BeCdZnS3 in #8 / DFT (PBEsol) / formation energy from the elements: -0.83 eV atom⁻¹
YAu2Si2 in #139 / DFT (PBEsol) / formation energy from the elements: -0.65 eV atom⁻¹
YCo2B2 in Fddd / r2SCAN+rVV10 (remark: doubtful: it includes the strain energy of another functional's geometry) / formation energy from the elements: -0.50 eV atom⁻¹
K2MnI5Br in #107 / PET-OMat-S (machine-learned potential) / formation energy from the elements: -0.99 eV atom⁻¹
Zn2ZrO4 in #74 / vdW-DF / formation energy from the elements: -2.56 eV atom⁻¹
BaCa2Sb2 in P-3m1 / DFT (PBEsol) / formation energy from the elements: -1.06 eV atom⁻¹
RbAgO2 in #47 / N12 / formation energy from the elements: -0.55 eV atom⁻¹
CdAgPt2In2 in #115 / DFT (LDA) (remark: doubtful: it includes the strain energy of another functional's geometry) / formation energy from the elements: -0.24 eV atom⁻¹